Calculated properties

At the BLYP level, a (100)-oriented surface of CsAsF<sub>4</sub> [C2] (19.0 Å film) (remark: doubtful: it includes the strain energy of another functional's geometry) shows a specific surface energy of 0.05 J/m^2. At the MS-B86bl level, the (100) surface of Np [P4/nmm] (6.8 Å film) (remark: doubtful: it includes the strain energy of another functional's geometry) shows a specific surface energy of 2.12 J/m^2. According to HSE06, the (110) surface of ScAg8 [I4/mmm] (18.3 Å film) (remark: doubtful: it includes the strain energy of another functional's geometry) has a specific surface energy of 0.79 J/m^2. At the MS1 level, the (010) surface of BiMnSe3 [P21/m] (7.3 Å film) (remark: doubtful: it includes the strain energy of another functional's geometry) shows a specific surface energy of 0.25 J/m^2. According to MS-B86bl, a (010)-oriented surface of Zr<sub>8</sub>CN<sub>2</sub> [C2/m] (3.8 Å film) (remark: doubtful: it includes the strain energy of another functional's geometry) has a specific surface energy of 1.87 J/m^2. At the PET-OMat-S (machine-learned potential) level, a (0001)-oriented surface of Pt<sub>3</sub>Al<sub>2</sub> [P6<sub>3</sub>/mmc] (19.4 Å film) shows a specific surface energy of 0.78 J/m^2. According to GGA-PBEsol, a (100)-oriented surface of CsGdTe<sub>4</sub> [P4/nbm] (13.5 Å film) has a specific surface energy of 0.39 J/m^2. According to PET-MAD-S 1.6 (machine-learned potential), the (10-10) surface of Mg3RuPd2Sn3 [P-62m] (13.1 Å film) has a specific surface energy of 1.19 J/m^2. At the r²SCAN level, a (11-20)-oriented surface of Ga<sub>2</sub>Al<sub>2</sub>NP<sub>3</sub> [R3m] (7.3 Å film) shows a specific surface energy of 0.59 J/m^2. According to vdW-DF-C09, a (100)-oriented surface of CoPt<sub>4</sub>Cu<sub>5</sub> [P-1] (8.5 Å film) (remark: doubtful: it includes the strain energy of another functional's geometry) has a specific surface energy of 2.53 J/m^2. According to HSE06, a (11-20)-oriented surface of CdAlSbSe [R3m] (10.8 Å film) has a specific surface energy of 0.44 J/m^2. According to GGA-PBEsol, a (100)-oriented surface of Pd<sub>3</sub>Au<sub>8</sub> [C2/m] (8.6 Å film) has a specific surface energy of 1.51 J/m^2. According to GGA-PBEsol, a (001)-oriented surface of Sc<sub>6</sub>Ru<sub>5</sub>Co [Immm] (20.0 Å film) has a specific surface energy of 2.09 J/m^2. At the HSE06 level, a (10-10)-oriented surface of Ba<sub>2</sub>Cu<sub>6</sub>P<sub>3</sub> [P-62m] (6.7 Å film) (remark: doubtful: it includes the strain energy of another functional's geometry) shows a specific surface energy of 0.58 J/m^2. According to GGA-PBEsol, the (010) surface of In2Ga2P3As [Cm] (8.1 Å film) has a specific surface energy of 0.60 J/m^2. At the rVV10 level, a (11-20)-oriented surface of AuCuF<sub>6</sub> [R-3] (10.6 Å film) (remark: doubtful: it includes the strain energy of another functional's geometry) shows a specific surface energy of 0.55 J/m^2.